DFT results

HSE06 hybrid DFT predicts that Ba3CaBiTe2Br (Immm) (remark: doubtful: the cell and its end members may not have kept one structure) has a ΔH_mix relative to Ba4BiTe2Br (I4/mmm) and Ca4BiTe2Br (I4/mmm) of 36.16 meV atom⁻¹.

r2SCAN+D3(BJ) predicts that BiIn2SbTe6 (Cm) has an average volume per atom of 32.7 Å3/atom.

DFT (PBEsol) predicts that Sr2OIBr (Ima2) (remark: without LO-TO splitting) has a highest optical phonon frequency at Γ of 461 cm-1.

DFT (PBEsol) predicts that Mg2NiCu3 (R-3m) has a density of electronic states g(E) within roughly 0.2 eV on either side of the Fermi level of 0.355 states/eV per atom, a Hill-averaged shear modulus G_H of 52.99 GPa, an isotropic Young's modulus in the Voigt–Reuss–Hill (VRH) scheme of 137.6 GPa, a C11 of 190.3 GPa, a C12 of 78.76 GPa and a C13 of 71.01 GPa.

HSE06 hybrid DFT predicts that LiAuC2 (P-6m2) has a calculated electronic band gap of 2.02 eV.

r2SCAN meta-GGA predicts that KTlPb2Cl6 (R3) (+1% biaxial strain in the (10-10) plane) has a calculated electronic band gap of 3.48 eV.

PET-OMat-S (machine-learned potential) predicts that Sc4AuAg3 (P4/mmm) has a heat of formation of -0.42 eV per atom.

optB88-vdW predicts that Ti3Te5Se (R3) has a heat of formation of -0.88 eV per atom.